First-principles data

harmonic transition-state theory on rev-vdW-DF2 gives the dissociation of SiHCl$_3$* into SiCl$_3$* and H* on the Si-terminated C54 TiSi$_2$(111) surface precovered with 13.2 F atoms/nm² (supercell area of 1.36 nm²) (remark: this method missed its lab check on clean surfaces' barriers; the barrier may be too high, as the path starts above the reactants' lowest state; the surface itself rearranges; counts from the reactant's rearranged layer; the top may be too high, as its layer is in a higher form than the reactant's; the search may have missed a lower arrangement of the layer; may include a further rebuilding of the surface; the layer is metastable; may be too fast, as any rise to the separated fragments isn't counted) a common logarithm of the reaction probability per surface collision from the gas phase at 300 °C, layer blocking not included of -19.2.
HISS gives O_i point defect near the interface of a-HfO$_2$ on a-In$_3$GaZn$_2$O$_8$ (z = 5.1 Å into a-HfO$_2$ (z = 0 at interface 1), bonding neighbors: q = +2, 3 Hf + 1 O, and q = -2, 3 Hf) (remark: one site in one model; one charge is only metastable; the glass itself may hold the carrier; the defect moves or rebonds away from this site; a charge may be bound only by the small cell; the same calculation in HSE06 missed its lab check) a (+1/0) charge transition level above the VBM of amorphous In$_3$GaZn$_2$O$_8$ of -0.07 eV.
HSE06 predicts that silicon dangling bond with two Si neighbors and one O neighbor, near the interface between Si(001) and HfO$_2$ (0.6 Å into the Si from interface 2, the lower (001) face of Si against HfO2, total charge 0, reaction: among the atoms of Si-F + H2O, a step that breaks Si-F, Hf-O, O-Hf, Hf-O and O-H and forms Si-O, O-Hf, O-H, Hf-F and Hf-O) (remark: one path at one site in one model; an end point may not be fully relaxed; the path dips below its end; the products have a lower arrangement; not checked against measurements) has a ΔE$_{rxn}$ of 1.34 eV.
HSE06 on r2SCAN geometries gives an O atom (bonded to 3 In and 2 Zn; 3.63 Å from the defect) at interstitial H (charge +1; as a hydroxyl; nearest metals Ga at 2.3 Å, Zn at 2.5 Å, Ga at 2.7 Å, In at 2.7 Å and Ga at 3.0 Å) in amorphous In-Ga-Zn-O (In:Ga:Zn = 3:2:1) (remark: such values missed their lab check; a learned potential made the glass) an oxygen-17 quadrupolar coupling C_Q of 1.26 MHz.
PBEsol gives diffusion of the Ti self-interstitial along the coincidence interface of C54 TiSi2(001) with Si-terminated 3C-SiC(111) (matched at 3:7 surface cells, rotated by 10.7°, SiC strained by 1.6% and 1%, with a the shortest axis and c the longest) (remark: the same calculation in r2SCAN missed its lab check; an idealized interface) a migration barrier E$_m$, [110] direction of 2.48 eV and an in-plane migration barrier perpendicular to [110] of 2.48 eV.
r2SCAN+rVV10 predicts that the etch step (*Si)2(*SiH)Si• + CCl4(g) → (*Si)2(*SiH)SiCl + CCl3(g) (the dangling bond taking Cl from CCl4) on H-terminated Si(100)-(2×1) (one H per dimer atom) (cell area 1.18 nm²) (remark: its k-points omit Γ, so the gap may be too wide) has an E$_{HOMO}$ (slab, before reaction, vs. vacuum) of -5.10 eV, a vacuum-referenced lowest unoccupied eigenvalue of the slab prior to the step of -3.97 eV, a highest occupied eigenvalue of the reacted slab, referenced to the vacuum level, with no gas-phase products present of -5.45 eV and a position of the slab's lowest empty electronic level after the step and loss of any gaseous product (vacuum level set to zero) of -3.78 eV.
RPBE gives a Si dangling bond (backed by three Si, a centre of the Pb family) near the interface of SiO$_2$ on a Si(001) substrate (model #3) (0.9 Å into the Si from interface 1, total charge 0, reaction: Si-F → bare Si + F in a nearby bond) (remark: one path at one site in one model; not checked against measurements) a ΔE$_{rxn}$ of 1.85 eV.
HISS gives Bi at the Hf position (BiHf) in zircon-type HfSiO$_4$ (μ$_{tot}$(q = +1) = 0 μB, μ$_{tot}$(q = 0) = 1 μB) a configuration coordinate displacement ΔQ for the +1/0 transition of 1.59 amu^½ Å and a maximum atomic displacement between charge states +1 and 0 of 0.10 Å.
HSE06+D3(BJ)//r2SCAN+rVV10 gives a single Mg adatom on α-cristobalite SiO2(101) with 4.9 single silanols per nm² (adsorbed without reacting with the surface) (remark: the same calculation in r2SCAN+rVV10 missed its lab check) an atomic binding energy to the surface, referenced to the atom in vacuum (positive if bound) of 0.31 eV.
HSE06 ΔSCF on r2SCAN+rVV10 geometries gives a C atom (in a molecule with no bond to the surface; bonded to 2 H, O and C) of intact adsorbed EtOH on amorphous Si3N4 with 4.3 NH2 and 4.3 NH per nm² (coverage 0.86 per nm²) (remark: not checked against measurements; one small patch, and a learned potential made the glass; the surface is metastable, as it has a lower form) a C 1s binding energy shift relative to gas-phase C2H5OH (C bonded to 2 H, O and C) of -1.50 eV.
r2SCAN predicts that Ga-site In at an a-type TED in GaN [#186] (Burgers vector 1/3⟨11-20⟩, line along [0001], glide plane (1-100), core structure: 8 ring, one defect per 10.4 Å of line) (remark: this method missed its lab check in Si; the clean core has a lower form, which was corrected for) has a binding energy to the dislocation (positive = attractive) at a Fermi level 0.5 eV above the VBM of 1.37 eV and a binding energy to the dislocation (positive = attractive) at a Fermi level 2.03 eV above the VBM of 1.37 eV.
transition-state theory with Eckart tunneling on r2SCAN-D4//ωB97X-D3(BJ) gives the gas-phase ligand exchange Hf(CH3O)4 + SiH3N(CH3)2 → Hf(N(CH3)2)(CH3O)3 + SiH3OCH3 (remark: not checked against measurements; part of the path wasn't followed, so the barrier may be higher) a log₁₀ of the rate coefficient in cm³ molecule⁻¹ s⁻¹ at 100 °C in the high-pressure limit of -18.6, a log₁₀ of the rate coefficient in cm³ molecule⁻¹ s⁻¹ at 200 °C in the high-pressure limit of -17.9, a log₁₀ of the rate coefficient in cm³ molecule⁻¹ s⁻¹ at 300 °C in the high-pressure limit of -17.3 and a log₁₀ of the rate coefficient in cm³ molecule⁻¹ s⁻¹ at 400 °C in the high-pressure limit of -16.9.
binary-encounter-Bethe (BEB) theory on G0W0 levels//ωB97X-D3(BJ) gives gaseous CHF2Cl (name: chlorodifluoromethane) (remark: not checked against measurements) a total electron ionization cross section at 15 eV of 0.407 Å², a total electron ionization cross section at 20 eV of 1.61 Å², a total electron ionization cross section at 30 eV of 3.96 Å², a total electron ionization cross section at 50 eV of 6.34 Å², a total electron ionization cross section at 70 eV of 7.16 Å² and a total electron ionization cross section at 100 eV of 7.35 Å².
B2GP-PLYP-D3(BJ)//ωB97X-D3(BJ) gives the gas-phase ion-pair formation e⁻ + MnCp(CO)(CNMe) → MnCp(CO)⁺ + CNMe⁻ (as loosely held pieces) + e⁻ (CNMe: methyl isocyanide) (remark: not checked against measurements; a ground state's spin is unsure; spin-contaminated) an E$_{th}$ (thermochemical, 0 K) of 7.28 eV.
RPBE//rev-vdW-DF2 gives the deposition of MoSi$_2$(s) from MoCl$_5$(g) and 39/4 SiH$_2$I$_2$(g), releasing 5/4 SiCl$_4$(g), 13/2 SiHI$_3$(g) and 13/2 H$_2$(g) (remark: this method missed its lab check, putting depositions too far uphill) a ΔE$_{elec}$ of reaction of -4.13 eV, a ΔG at 200 °C with each gas at 1 bar of -5.41 eV, a ΔG at 300 °C with each gas at 1 bar of -5.63 eV and a ΔG at 400 °C with each gas at 1 bar of -5.87 eV.
HSE06 ΔSCF on r2SCAN geometries predicts that an O atom (of a hydroxyl; neighbours In at 2.11 Å (which has 5 O), In at 2.18 Å (5 O), In at 2.27 Å (6 O); H at 0.995 Å; 0.99 Å from the defect) at interstitial H (charge -1; as a hydroxyl; nearest metals Ga at 2.3 Å, Ga at 2.6 Å, In at 2.6 Å, Ga at 2.7 Å and In at 2.7 Å) in amorphous In-Ga oxide (In:Ga = 1:1) (remark: a learned potential made the glass; metals trap two of the electrons, and in HSE06 such forms are almost never as stable as charge +1; includes a lasting rearrangement of the glass; without the cell's charged background, about 0.2 eV higher per unit of positive charge) has an O 1s BE shift vs. mean O BE of the defect-free film of 0.67 eV.